Task: estimate the PET-OMAD-S (machine-learned potential) result for Ga substituting for Zn in Sc4Ir2PdZn in R-3m (1 in 4).
Answer: substitutional energy -0.23 eV